NiPt8(1 0 0) (space group I4/mmm, no. 139), 4.1 Å thick film
functional: HSE06
remark: doubtful: it includes the strain energy of another functional's geometry
γ_surf: 2.00 J/m²

Ta (space group Im-3m), (001) surface, 14.8 Å film
functional: r2SCAN+SOC
γ_surf: 2.69 J/m²
measured: Ta (bcc, Im-3m): mean surface energy 2.8 J/m²